Within DFT (r2SCAN), BaAu2GaSn [P4/nmm] is found to have an imaginary part of the dielectric constant due to interband transitions at 0.5 eV of 48, an imaginary part of the dielectric constant due to interband transitions at 0.75 eV of 33, an imaginary part of the dielectric constant due to interband transitions at 1 eV of 24, an imaginary part of the dielectric constant due to interband transitions at 1.25 eV of 24, an imaginary part of the dielectric constant due to interband transitions at 1.5 eV of 20 and an imaginary part of the dielectric constant due to interband transitions at 2 eV of 17.
Within DFT (r2SCAN), Ca₅Pt₃ [I4/mcm, tetragonal] is found to have an imaginary part of the dielectric constant due to interband transitions at 0.5 eV of 56, an imaginary part of the dielectric constant due to interband transitions at 0.75 eV of 28, an imaginary part of the dielectric constant due to interband transitions at 1 eV of 30, an imaginary part of the dielectric constant due to interband transitions at 1.25 eV of 22, an imaginary part of the dielectric constant due to interband transitions at 1.5 eV of 16 and an imaginary part of the dielectric constant due to interband transitions at 2 eV of 13.
Within DFT (r2SCAN), CaRh₆Ge₃Sb [P6̄m2, hexagonal] is found to have an imaginary part of the dielectric constant due to interband transitions at 3 eV of 12 and an imaginary part of the dielectric constant due to interband transitions at 5 eV of 8.0.
Within DFT (r2SCAN), Yb3Cu6Sn5 [Immm] is found to have an imaginary part of the dielectric constant due to interband transitions at 3 eV of 13 and an imaginary part of the dielectric constant due to interband transitions at 5 eV of 7.3.